[DFT-r2SCAN] CaF2-type CoSi2, isolated Sc solute atom (remark: it replaces Si; with a chemical potential of -0.25 eV for the replaced atom): enthalpy of dissolution of the solute from its elemental form = 0.44 eV